DFT results

Experiment gives H2Mg (PbO2 type) a bulk modulus of 44 GPa. According to PBEsol, H2Mg (space group Pnma, #62) has a compression modulus of 66 GPa.
According to PBEsol, AsNbNi (space group P-62m, #189) has a calculated Eg of 0.00 eV.
At the BEEF-vdW level, AgCuNi12Pd2 (space group Cmmm, #65) shows a net magnetic moment μ of 0.48 μB per atom.
At the PBEsol level, Lu2O7Pt2 (space group Fd-3m, #227) (-2.4% biaxial strain in the (111) plane) shows a strong-absorption edge at α = 10 × 10⁴ cm⁻¹ of 2.898 eV, an optical reflectivity at a wavelength of 589 nm of 26.20 %, a real part of the complex refractive index at 589 nm of 3.095, an extinction coefficient k at 589 nm of 0.070, a real part of the complex refractive index at 193 nm of 1.974 and an extinction coefficient k at 193 nm of 1.357.